Computed values

## C_Si near the SiO$_2$/4H-SiC polar-face interfaces (model 3), 1.6 Å into the 4H-SiC from interface 2, the C face, (000-1), of 4H-SiC against SiO2, at a site bonded to 4 C
TASK results
remark: one site in one model; a metastable level in HSE06; includes a wider rearrangement of the stack; the same calculation in HSE06 missed its lab check
-1/-2 CTL referenced to the 4H-SiC VBM: 2.70 eV